DFT results

At the r2SCAN+rVV10 level, CoPt<sub>3</sub>Te<sub>8</sub> (No. 12) shows a number of 5p electrons per tellurium atom in filled states of 4.1 and a centroid of the occupied Te 5p PDOS (E<sub>F</sub> = 0) of -3.72 eV.
According to DFT (r2SCAN), In2Ga3Sn (C2/c) has an intraband plasma frequency of 8.08 eV, a Fermi velocity v<sub>F</sub> (rms) of 11.9 ×10⁵ m/s, a figure of merit ρ<sub>0λ</sub> of 9.41 ×10⁻¹⁶ Ω m², a minimum plasma energy ħω_p of 7.44 eV, a Drude plasma energy (maximum over directions) of 8.41 eV and a product of bulk resistivity and mean free path (ρ<sub>0λ</sub>) along the optimal axis of 8.62 ×10⁻¹⁶ Ω m².
At the r2SCAN+rVV10 level, CsCuIn<sub>2</sub>Br<sub>8</sub> (No. 148) shows a number of 5p electrons per indium atom in filled states of 1.5, a number of 4p electrons per bromine atom in filled states of 5.4 and a DOS-weighted average of E − E<sub>VBM</sub> over occupied Br 4p states of -3.11 eV.
According to DFT (r2SCAN), Ba2Pd2Ga (Immm) has a Ba 5d partial density of states at the Fermi level per eV per Ba atom of 0.53, a Pd 4d partial density of states at the Fermi level per eV per Pd atom of 0.26, a Ga 4s partial density of states at the Fermi level per eV per Ga atom of 0.038 and a Ga 4p partial density of states at the Fermi level per eV per Ga atom of 1.03.
At the DFT (r2SCAN) level, La<sub>4</sub>Mg<sub>7</sub>Si<sub>6</sub> (No. 12) shows a mean atoms-in-molecules (AIM) charge on La of 1.37 e, a mean atoms-in-molecules (AIM) charge on Mg of 1.48 e and a mean atoms-in-molecules (AIM) charge on Si of -2.64 e.
According to r2SCAN+rVV10 shifted to the HSE06 gap, C<sub>14</sub>H<sub>17</sub>NO (No. 2) has an index of refraction at 589 nm along a principal axis tilted 23° from b of 1.63, a refractive index (589 nm, 14° from c) of 1.87 and an index of refraction at 28° to the a-axis for a wavelength of 589 nm of 2.01.
At the DFT (r2SCAN) level, As<sub>6</sub>O<sub>13</sub> (No. 11) shows a VB1–VB2 splitting of 0.00 eV.
According to r2SCAN+rVV10, C<sub>18</sub>H<sub>34</sub>MnN<sub>4</sub>O<sub>14</sub> (No. 2) has a Weiss temperature of -0.16 K.